DFT results

At the DFT-HSE06 level, the N-As pair (N_C–As_C) in diamond (C) (in its lowest form at each charge) shows a CTL (+1/0) referenced to the valence band edge, cell volume changed hydrostatically by -1.5% of 2.907 eV, a CTL (+1/0) referenced to the valence band edge, cell volume changed hydrostatically by +1.5% of 2.913 eV, a charge transition level ε(+1/0) relative to the VBM at -2% biaxial strain in the (001) plane, most favorable defect orientation of 2.362 eV, a charge transition level ε(+1/0) relative to the VBM at +2% biaxial strain in the (001) plane, most favorable defect orientation of 2.480 eV, a thermodynamic transition level (+1/0) relative to the valence band maximum, uniaxial stress along [110] giving -1% strain, energetically preferred orientation of 2.691 eV and a thermodynamic transition level (+1/0) relative to the valence band maximum, uniaxial stress along [110] giving +1% strain, energetically preferred orientation of 2.771 eV. At the DFT-HSE06 level, the F-Al pair (F_O–Al_Hf) in ordered Hf0.5Zr0.5O2 (Pc) (an ordered alloy, in its lowest form at each charge) (remark: the supercell may bias an open shell's anisotropy; not checked against measurements) shows a CTL (0/-1) referenced to the valence band edge, cell volume changed hydrostatically by -1.5% of 5.484 eV, a CTL (0/-1) referenced to the valence band edge, cell volume changed hydrostatically by +1.5% of 5.382 eV, a (0/-1) charge transition level above the VBM at +2% biaxial strain in the (001) plane of 5.360 eV, a CTL (0/-1) referenced to the valence band edge at -1% strain, uniaxial loading along [100] of 5.402 eV and a CTL (0/-1) referenced to the valence band edge at +1% strain, uniaxial loading along [100] of 5.453 eV. At the DFT-HSE06 level, the N-F pair (N_O–F_O) in β-Ga2O3 (in its lowest form at each charge) (remark: the pair may not be bound; the supercell may bias an open shell's anisotropy; not checked against measurements) shows a CTL (+2/+1) referenced to the valence band edge, cell volume changed hydrostatically by -1.5% of 1.187 eV, a CTL (+2/+1) referenced to the valence band edge, cell volume changed hydrostatically by +1.5% of 1.246 eV, a (+2/+1) charge transition level above the VBM at -2% biaxial strain in the (001) plane of 0.912 eV, a (+2/+1) charge transition level above the VBM at +2% biaxial strain in the (001) plane of 1.391 eV, a CTL (+2/+1) referenced to the valence band edge at -1% strain, uniaxial loading along [100] of 1.121 eV and a CTL (+2/+1) referenced to the valence band edge at +1% strain, uniaxial loading along [100] of 1.307 eV. At the DFT-HSE06 level, Cr incorporated on the Zr sublattice (Cr_Zr) in m-ZrO2 (in its lowest form at each charge) (remark: the supercell may bias an open shell's anisotropy; not checked against measurements) shows a CTL (0/-1) referenced to the valence band edge, cell volume changed hydrostatically by -1.5% of 1.574 eV, a CTL (0/-1) referenced to the valence band edge, cell volume changed hydrostatically by +1.5% of 1.529 eV, a (0/-1) charge transition level above the VBM at -2% biaxial strain in the (001) plane of 1.849 eV, a (0/-1) charge transition level above the VBM at +2% biaxial strain in the (001) plane of 1.381 eV, a CTL (0/-1) referenced to the valence band edge at -1% strain, uniaxial loading along [100] of 1.595 eV and a CTL (0/-1) referenced to the valence band edge at +1% strain, uniaxial loading along [100] of 1.492 eV. According to DFT-HSE06, S incorporated on the N sublattice (S_N) in beta-Si3N4 (in its lowest form at each charge) (remark: a doubtful state; not checked against measurements) has a CTL (+1/-1) referenced to the valence band edge, cell volume changed hydrostatically by -1.5% of 3.885 eV, a CTL (+1/-1) referenced to the valence band edge, cell volume changed hydrostatically by +1.5% of 3.927 eV, a (+1/-1) charge transition level above the VBM at -2% biaxial strain in the (001) plane of 3.849 eV, a (+1/-1) charge transition level above the VBM at +2% biaxial strain in the (001) plane of 3.925 eV, a thermodynamic transition level (+1/-1) relative to the valence band maximum, uniaxial stress along [100] giving -1% strain, energetically preferred orientation of 3.872 eV and a thermodynamic transition level (+1/-1) relative to the valence band maximum, uniaxial stress along [100] giving +1% strain, energetically preferred orientation of 3.881 eV. According to DFT-HSE06, the O-Si pair (O_i–Si_Al) in alpha-Al2O3 (R-3c) (in its lowest form at each charge) (remark: not checked against measurements) has a CTL (-1/-3) referenced to the valence band edge, cell volume changed hydrostatically by -1.5% of 7.543 eV, a CTL (-1/-3) referenced to the valence band edge, cell volume changed hydrostatically by +1.5% of 7.206 eV, a (-1/-3) charge transition level above the VBM at -2% biaxial strain in the (001) plane of 7.739 eV, a (-1/-3) charge transition level above the VBM at +2% biaxial strain in the (001) plane of 6.792 eV, a thermodynamic transition level (-1/-3) relative to the valence band maximum, uniaxial stress along [100] giving -1% strain, energetically preferred orientation of 7.474 eV and a thermodynamic transition level (-1/-3) relative to the valence band maximum, uniaxial stress along [100] giving +1% strain, energetically preferred orientation of 7.273 eV. At the DFT-HSE06 level, Pb incorporated on the Hf sublattice (Pb_Hf) in monoclinic HfO2 (P2_1/c) (in its lowest form at each charge) (remark: the supercell may bias an open shell's anisotropy; not checked against measurements) shows a CTL (+1/0) referenced to the valence band edge, cell volume changed hydrostatically by -1.5% of 0.236 eV, a CTL (+1/0) referenced to the valence band edge, cell volume changed hydrostatically by +1.5% of 0.266 eV, a (+1/0) charge transition level above the VBM at -2% biaxial strain in the (001) plane of 0.268 eV, a (+1/0) charge transition level above the VBM at +2% biaxial strain in the (001) plane of 0.284 eV, a CTL (+1/0) referenced to the valence band edge at -1% strain, uniaxial loading along [100] of 0.258 eV and a CTL (+1/0) referenced to the valence band edge at +1% strain, uniaxial loading along [100] of 0.244 eV. At the DFT-HSE06 level, Ru incorporated on the Ga sublattice (Ru_Ga) in CuAu-I ordered In0.5Ga0.5As (an ordered alloy, in its lowest form at each charge) (remark: not checked against measurements) shows a CTL (+1/0) referenced to the valence band edge, cell volume changed hydrostatically by -1.5% of 0.510 eV, a (+1/0) charge transition level above the VBM at -2% biaxial strain in the (001) plane of 0.513 eV, a defect level E(+1/0) − E_v in the most stable orientation, uniaxially stressed to -1% strain along [100] in the tetragonal setting of 0.444 eV and a defect level E(+1/0) − E_v in the most stable orientation, uniaxially stressed to +1% strain along [100] in the tetragonal setting of 0.452 eV. At the DFT-HSE06 level, the O-N pair (O_i–N_i) in diamond cubic Si (in its lowest form at each charge) shows a CTL (+1/-1) referenced to the valence band edge, cell volume changed hydrostatically by -1.5% of 1.044 eV, a CTL (+1/-1) referenced to the valence band edge, cell volume changed hydrostatically by +1.5% of 1.057 eV, a thermodynamic transition level (+1/-1) relative to the valence band maximum, uniaxial stress along [110] giving -1% strain, energetically preferred orientation of 0.989 eV and a thermodynamic transition level (+1/-1) relative to the valence band maximum, uniaxial stress along [110] giving +1% strain, energetically preferred orientation of 1.009 eV. According to DFT-HSE06, the H-H pair (H_i–H_i) in wurtzite AlN (P6_3mc) (in its lowest form at each charge) (remark: the pair may not be bound; not checked against measurements) has a CTL (0/-2) referenced to the valence band edge, cell volume changed hydrostatically by -1.5% of 4.241 eV, a CTL (0/-2) referenced to the valence band edge, cell volume changed hydrostatically by +1.5% of 4.169 eV, a (0/-2) charge transition level above the VBM at -2% biaxial strain in the (001) plane of 4.374 eV, a (0/-2) charge transition level above the VBM at +2% biaxial strain in the (001) plane of 4.006 eV, a thermodynamic transition level (0/-2) relative to the valence band maximum, uniaxial stress along [100] giving -1% strain, energetically preferred orientation of 4.243 eV and a thermodynamic transition level (0/-2) relative to the valence band maximum, uniaxial stress along [100] giving +1% strain, energetically preferred orientation of 4.169 eV. According to DFT-HSE06, the P-As pair (P_Ge–As_Ge) in alpha-Ge (in its lowest form at each charge) (remark: the pair may not be bound) has a CTL (+2/+1) referenced to the valence band edge, cell volume changed hydrostatically by -1.5% of 0.207 eV, a CTL (+2/+1) referenced to the valence band edge, cell volume changed hydrostatically by +1.5% of 0.190 eV, a charge transition level ε(+2/+1) relative to the VBM at -2% biaxial strain in the (001) plane, most favorable defect orientation of 0.097 eV, a thermodynamic transition level (+2/+1) relative to the valence band maximum, uniaxial stress along [110] giving -1% strain, energetically preferred orientation of 0.101 eV and a thermodynamic transition level (+2/+1) relative to the valence band maximum, uniaxial stress along [110] giving +1% strain, energetically preferred orientation of 0.115 eV. According to DFT-HSE06, the N interstitial (N_i) in 4H-SiC (in its lowest form at each charge) (remark: not checked against measurements) has a CTL (0/-1) referenced to the valence band edge, cell volume changed hydrostatically by -1.5% of 1.985 eV, a CTL (0/-1) referenced to the valence band edge, cell volume changed hydrostatically by +1.5% of 2.015 eV, a (0/-1) charge transition level above the VBM at -2% biaxial strain in the (001) plane of 2.053 eV, a (0/-1) charge transition level above the VBM at +2% biaxial strain in the (001) plane of 1.777 eV, a thermodynamic transition level (0/-1) relative to the valence band maximum, uniaxial stress along [100] giving -1% strain, energetically preferred orientation of 1.916 eV and a thermodynamic transition level (0/-1) relative to the valence band maximum, uniaxial stress along [100] giving +1% strain, energetically preferred orientation of 1.918 eV. According to DFT-HSE06, the Rh interstitial (Rh_i) in hexagonal GaN (in its lowest form at each charge) (remark: not checked against measurements) has a CTL (0/-1) referenced to the valence band edge, cell volume changed hydrostatically by -1.5% of 2.602 eV, a CTL (0/-1) referenced to the valence band edge, cell volume changed hydrostatically by +1.5% of 2.541 eV, a (0/-1) charge transition level above the VBM at -2% biaxial strain in the (001) plane of 2.650 eV, a (0/-1) charge transition level above the VBM at +2% biaxial strain in the (001) plane of 2.379 eV, a thermodynamic transition level (0/-1) relative to the valence band maximum, uniaxial stress along [100] giving -1% strain, energetically preferred orientation of 2.501 eV and a thermodynamic transition level (0/-1) relative to the valence band maximum, uniaxial stress along [100] giving +1% strain, energetically preferred orientation of 2.506 eV. At the DFT-HSE06 level, the H-B pair (H_i–B_Ge) in zinc-blende Si0.5Ge0.5 (an ordered alloy, in its lowest form at each charge) (remark: the pair may not be bound; not checked against measurements) shows a CTL (0/-2) referenced to the valence band edge, cell volume changed hydrostatically by -1.5% of 0.920 eV, a CTL (0/-2) referenced to the valence band edge, cell volume changed hydrostatically by +1.5% of 0.997 eV, a charge transition level ε(0/-2) relative to the VBM at -2% biaxial strain in the (001) plane, most favorable defect orientation of 0.784 eV, a thermodynamic transition level (0/-2) relative to the valence band maximum, uniaxial stress along [110] giving -1% strain, energetically preferred orientation of 0.880 eV and a thermodynamic transition level (0/-2) relative to the valence band maximum, uniaxial stress along [110] giving +1% strain, energetically preferred orientation of 0.939 eV. According to DFT-HSE06, the K interstitial (K_i) in alpha-quartz SiO2 (P3_221) (in its lowest form at each charge) (remark: a doubtful state; depends on the cell's size; not checked against measurements) has a CTL (+1/-1) referenced to the valence band edge, cell volume changed hydrostatically by -1.5% of 6.536 eV, a CTL (+1/-1) referenced to the valence band edge, cell volume changed hydrostatically by +1.5% of 6.445 eV, a (+1/-1) charge transition level above the VBM at -2% biaxial strain in the (001) plane of 6.612 eV, a thermodynamic transition level (+1/-1) relative to the valence band maximum, uniaxial stress along [100] giving -1% strain, energetically preferred orientation of 6.510 eV and a thermodynamic transition level (+1/-1) relative to the valence band maximum, uniaxial stress along [100] giving +1% strain, energetically preferred orientation of 6.430 eV. At the DFT-HSE06 level, the vacancy-vacancy pair (V_O–V_Hf) in HfSiO4 (I4_1/amd) (in its lowest form at each charge) (remark: not checked against measurements) shows a CTL (0/-2) referenced to the valence band edge, cell volume changed hydrostatically by -1.5% of 1.769 eV, a CTL (0/-2) referenced to the valence band edge, cell volume changed hydrostatically by +1.5% of 1.689 eV, a (0/-2) charge transition level above the VBM at -2% biaxial strain in the (001) plane of 1.793 eV, a (0/-2) charge transition level above the VBM at +2% biaxial strain in the (001) plane of 1.683 eV, a thermodynamic transition level (0/-2) relative to the valence band maximum, uniaxial stress along [100] giving -1% strain, energetically preferred orientation of 1.777 eV and a thermodynamic transition level (0/-2) relative to the valence band maximum, uniaxial stress along [100] giving +1% strain, energetically preferred orientation of 1.751 eV.